Simulation summary

## ordered In₀.₄Ga₀.₄Al₀.₂As (I4̄m2), biaxially strained by -0.8% in the (001) plane
r2SCAN results
remark: without LO-TO splitting
highest Γ-point phonon frequency: 372 cm⁻¹

## NiAuSn (I4/mmm), uniaxial [100] strain of -1.5%
PBEsol results
volume: 17 Å³/atom